DFT results

monoclinic SrCuTaS₄(110) in P2₁/m, 9.2 Å film
functional: DFT-PBEsol
electron affinity: 4.71 eV